compound, space group, functional, optical reflectivity R at 450 nm [%], optical reflectivity R at 550 nm [%], optical reflectivity R at 633 nm [%], optical reflectivity R at 650 nm [%]
Hf4IrAu, "P4/mmm, tetragonal", r2SCAN, 49, 52, 52, 51
LaCu3Al5, Cmcm, r2SCAN, 61, 61, 62, 63